First-principles data

We ran r2SCAN on RbHg2InSe4 (I222) (on the lattice of CsHg2InSe4) and found that its lowest ω_opt(Γ) (< 0 if imaginary) is 27.12 1/cm, its direction-averaged optical dielectric constant is 5.080 and its mean long-wavelength refractive index is 2.254.
When cesium hexachlorozirconate (P-3m1) (+1.5% uniaxial strain along [1-100], other dimensions held) is calculated with r2SCAN, the lowest ω_opt(Γ) (< 0 if imaginary) is 41.93 1/cm.